First-principles data

## intermetallic Ti2Nb5 [No. 166]
MACE-MPA-0 (machine-learned potential) results
remark: without LO-TO splitting
highest phonon wavenumber at q = 0 (without LO–TO splitting): 214 cm⁻¹

## ordered Na0.5Li0.5AuF4 [No. 12], (001) biaxial strain, ε∥ = +3.6%, ε⊥ = 0
SevenNet-0 (machine-learned potential) results
strain energy: 8.421 meV per atom
average of the two in-plane principal stresses (tension taken as positive): 2.213 GPa

## Au3TaSeTe3 [No. 160]
r2SCAN+D3(BJ) results
volume: 29.3 Å^3/atom

## ordered Hf0.2Ti0.8S2 [No. 12], +1.6% (001) biaxial strain
r2SCAN+rVV10 results
strain energy: 3.426 meV per atom
average of the two in-plane principal stresses (tension taken as positive): 1.682 GPa

## CsRb3Te4 [Pm]
WC results
remark: doubtful: it includes the strain energy of another functional's geometry
enthalpy of formation: -0.81 eV/atom

## intermetallic AgSn2 [No. 166]
rMS-RPBEl results
remark: doubtful
avg. Fermi velocity vF: 10.25 10⁵ m/s

## fergusonite LuNbO4 [No. 15]
GGA-PBEsol results
ε(0): 21.2
experiment: static permittivity = 17.4 (ceramic, microwave frequency (GHz))

## wolframite-type InVO4, -1.5% (100) biaxial strain
HSE12s results
calculated bandgap energy: 3.44 eV

## ordered W0.75Mo0.25C [No. 25]
BEEF-vdW results
enthalpy of formation: -0.17 eV/atom

## GeO [No. 44], at 1 GPa
r²SCAN results
calculated bandgap energy: 2.41 eV

## ordered Ca2CuSb0.5As0.5Bi [No. 8]
r²SCAN results
density ρ: 5.589 g cm⁻³
nearest-neighbor distance averaged over all atoms: 2.793 angstrom
unit cell dimension a: 17.26 angstrom
b lattice parameter: 4.361 angstrom
unit cell dimension c: 7.120 angstrom
conventional-cell β: 90.98 degrees

## ordered Ba0.5Sr0.5O2 [No. 65]
DD-RSH-CAM results
calculated bandgap energy: 6.31 eV

## intermetallic Hf2MnVPt4 [No. 65]
HSE results
lowest q = 0 optical phonon frequency ν_opt (minus sign if imaginary): -110.0 cm⁻¹

## ordered Mg0.5Cd0.5Se [No. 123]
rev-vdW-DF2 results
near-Fermi-level density of states (DOS, window half-width ≈ 0.2 eV): 0.173 states/eV per atom
avg. Fermi velocity vF: 3.262 10⁵ m/s

## Y10PN [No. 10], +1% (001) biaxial strain
HISS results
near-Fermi-level density of states (DOS, window half-width ≈ 0.4 eV): 1.005 states/eV per atom
strain energy: 2.458 meV per atom
average of the two in-plane principal stresses (tension taken as positive): 1.252 GPa

## Ni2SnSb (nickel tin antimonide) [No. 187]
optB86b-vdW results
near-Fermi-level density of states (DOS, window half-width ≈ 0.4 eV): 0.488 states/eV per atom